First-principles data

r²SCAN gives BaGa2SiO6 (space group C2/c) a magnitude of e²qQ/h at the Ga site of 32.0 MHz, a highest Ga NQR frequency of 18.4 MHz, a V$_{zz}$(Si) of -0.72 ×10²¹ V/m² and an EFG asymmetry parameter η at the Si site of 0.27.
HSE predicts that NaLiBa2Cl6 (space group P21/c) has a computed band gap of 7.06 eV.
r²SCAN gives Ti$_2$Zn$_3$ (space group I4/mmm, no. 139) a computed band gap of 0.00 eV.
r2SCAN+rVV10 predicts that potassium dithiomolybdate (space group C2/c, no. 15) has a shortest Mo–O bond length of 1.75 Å, a shortest Mo–S bond length of 2.22 Å and a shortest K–O bond length of 2.74 Å.
r²SCAN gives Ag$_7$Te$_2$Se$_2$ (space group Cm, no. 8) a ΔH$_f$ of -0.08 eV/atom.
r2SCAN+rVV10 gives CeAmSe$_3$ (space group Cmcm, no. 63) a volume of 27.8 Å^3/atom.
r²SCAN predicts that the Mössbauer hyperfine parameters of 193Ir in La$_8$IrPd$_2$ (space group C2/m, no. 12) has an Ir isomer shift δ (vs. Ir metal) of 3.79 mm/s.
r²SCAN predicts that Pd$_5$PtCu$_6$ (space group Cmmm, no. 65) has a palladium 4d density of states at the Fermi energy per eV per palladium atom of 0.61, a platinum 5d density of states at the Fermi energy per eV per platinum atom of 1.03 and a copper 3d density of states at the Fermi energy per eV per copper atom of 0.52.